Compound & Symmetry & Case & Theory & Remark & Result \\
\hline
amorphous SiO2 with 4.1 OH per nm² & - & bis(2,4-dimethylpentadienyl)ruthenium adsorbed on a full inhibitor layer of acetic acid (bound by AcOH + OH* → C2H3O2* + H2O; 3.4 per nm²), 1.45 nm² cell & HSE06-D3(BJ)//r²SCAN+rVV10 & not checked against measurements; one patch of a glass that a learned potential made; the slab has a lower form & molecular ΔE$_{ads}$ (negative for binding) -0.81 eV \\
amorphous oxide with a metal composition of In:Ga:Zn = 1:1:2 & - & O atom (of a hydroxyl; neighbours Ga at 1.90 Å (which has 4 O), Zn at 2.07 Å (5 O); H at 0.978 Å; 0.98 Å from the defect) at interstitial H (charge +1; as a hydroxyl; nearest metals Ga at 2.4 Å, Zn at 2.6 Å, Zn at 2.8 Å, Ga at 2.8 Å and In at 3.0 Å) & LAK ΔSCF on r²SCAN geometries & a learned potential made the glass; without the cell's charged background, about 0.2 eV higher per unit of positive charge & O 1s core-level binding energy shift relative to the O average in the defect-free film 2.17 eV \\
electron-impact ion-pair formation from gas-phase COF$_2$ giving FCO⁺ and F⁻ & - & - & ωB97M-V//ωB97X-D3(BJ) & not checked against measurements & 0 K thermochemical limit for the reaction 11.23 eV \\
SiCl adlayer on the Si-terminated MoSi$_2$(112) surface (tetragonal phase) & - & 1.24 nm² cell & RPBE//rev-vdW-DF2 & not checked against measurements & coverage-dependent average formation energy per adsorbate, θ = 0.8 nm⁻², relative to SiH$_4$, HCl and H$_2$ in the gas phase -0.62 eV; coverage-dependent average formation energy per adsorbate, θ = 9.7 nm⁻², relative to SiH$_4$, HCl and H$_2$ in the gas phase -0.38 eV \\
gas-phase reaction e + SiFCl$_2$Br → SiCl$_2$Br + F⁺ + 2e & - & - & r²SCAN-D4//ωB97X-D3(BJ) & not checked against measurements & 0 K thermochemical limit for the reaction 23.88 eV \\
Si & - & Ga–B complex (GaSi–BSi), charge -1, spin 1/2, about C3v symmetry, nucleus: Ga with 1 B at 2.32 Å and 3 Si at 2.42 to 2.43 Å, part of the defect, 2.32 Å from the atom with the most spin & DFT-HSE06 & probably depends on the cell's size; the isotropic part lacks core polarization & principal value of A(⁶⁹Ga) closest to zero -52.5 MHz; intermediate-magnitude principal value of the ⁶⁹Ga hyperfine tensor -52.5 MHz; ⁶⁹Ga A-tensor eigenvalue of largest magnitude 87.1 MHz \\
SiCl$_4$ on a single free h-BN sheet & - & coverage 0.74 per nm², intact & RPA+rSE@PBEsol//r²SCAN+rVV10 & not checked against measurements & adsorption energy (negative if bound) -0.34 eV \\
7-layer-thick WS$_2$ film stacked AbA-BcB-CaC-AbA-BcB-CaC-AbA & - & sites lettered from the bottom, anions in capitals & rev-vdW-DF2 with spin-orbit coupling & not checked against measurements & layer-resolved CBM weight (layer 4, numbered bottom to top) 7 %; layer-resolved CBM weight (layer 5, numbered bottom to top) 2 %; layer-resolved CBM weight (layer 6, numbered bottom to top) 0.00 %; layer-resolved CBM weight (layer 7, numbered bottom to top) 0.00 % \\
Mo & Im-3m & Ge on Mo's site & RPBE & the same calculation in PBEsol missed its lab check & isotropic elastic dipole (positive for lattice expansion) -2.0 eV \\
a-InGaO (In:Ga = 1:1) & - & Ga atom (bonded to 5 O; 3.48 Å from the defect) at an O vacancy holding one H (charge +1; as H on metal; the missing O was bonded to 2 In and 2 Ga; nearest metals In at 2.2 Å, Ga at 2.4 Å, Ga at 2.4 Å, In at 2.8 Å and Ga at 3.4 Å) & DFT-r2SCAN & not checked against measurements; a learned potential made the glass; without the cell's charged background, about 0.2 eV higher per unit of positive charge; with the core hole its sign may differ & initial-state chemical shift of the Ga 1s binding energy from its mean in the defect-free film -0.11 eV; initial-state ΔBE(Ga 1s) vs. the same atom without the defect -0.12 eV \\
a-InZnO (In:Zn = 2:1) & - & In atom (bonded to 5 O; to 6 O without the defect; 2.92 Å from the defect) at interstitial H (charge +1; as a hydroxyl; nearest metals In at 2.4 Å, In at 2.7 Å, In at 2.8 Å, In at 2.9 Å and In at 3.3 Å) & LAK on r²SCAN geometries & such values missed their lab check, which had only other elements; a learned potential made the glass & QCC C_Q for In-115 178 MHz \\
wurtzite Zn0.67Mg0.33O with Be on 8.33% of the cation sites & - & stress-free, one quasi-random Zn28Mg16Be4O48 cell & r²SCAN+rVV10 & not checked against measurements & κ$_⊥$ (static, perpendicular to c, fixed strain) 7.47; clamped static relative permittivity along the c axis 8.34 \\
non-crystalline Si$_4$O$_5$N$_2$ & - & one He atom, at one cell's lowest site, centred 2.92 Å from the nearest atom of the undisturbed glass, closest contact He to O 2.93 Å & r²SCAN+rVV10 & not checked against measurements; a learned potential made the glass & energy of solution from the gas phase (negative if energetically favourable) -0.04 eV; zero-point energy correction to the solution energy 0.01 eV \\
anatase TiO2 with 1 Ba for Ti and 2 F for O in 16 formula units & - & lowest arrangement found, stress-free & DFT-PBEsol & the same calculation in r2SCAN+rVV10 missed its lab check; the rutile cell is partly reconstructed; the rutile cell can't hold a distortion that may lower it; these methods wrongly put other TiO2 phases below rutile & energy difference ΔE relative to the rutile structure -161.8 meV per formula unit \\
nitrogen incorporated in place of oxygen in an amorphous oxide of In, Ga and Zn in the atomic ratio 10:1:1 & - & at an O site originally bonded to Ga at 1.84 Å, Ga at 1.86 Å, Zn at 1.94 Å & HSE06 (relaxed in HSE06) & a learned potential made the glass; not checked against measurements, and a related check on crystals missed; one site in one model; includes a lasting rearrangement of the glass; the glass itself moved as HSE06 relaxed it & (0/−) acceptor level below the conduction band 0.04 eV; (0/−) acceptor level above the valence band 2.19 eV \\
gaseous Ir(OMe) & - & name: methoxoiridium & binary-encounter-Bethe (BEB) theory on Hartree-Fock orbitals with an ωB97M-V threshold & not checked against measurements; its ionization threshold is unsure; Hartree-Fock's electronic state may differ from DFT's & total electron ionization cross section at 10 eV 0.318 Å²; total electron ionization cross section at 12 eV 0.959 Å²; total electron ionization cross section at 15 eV 2.32 Å²; total electron ionization cross section at 20 eV 4.60 Å²; total electron ionization cross section at 30 eV 7.76 Å²; total electron ionization cross section at 50 eV 10.3 Å² \\